Computed values

Al(CH3CH(CH2)CH3)(Me-amd) adsorbed on Al/Cu-terminated θ-CuAl2(101), Me-amd: N,N'-dimethylacetamidinate
functional: rev-vdW-DF2
shortest bond from adsorbate Al to surface Cu: 2.37 Å
shortest bond from adsorbate Al to surface Al: 2.91 Å
shortest bond from adsorbate N to surface Al: 2.08 Å
longest Al-C bond length within the adsorbate: 2.46 Å
longest C-C bond length within the adsorbate: 1.54 Å
longest Al-N bond length within the adsorbate: 2.07 Å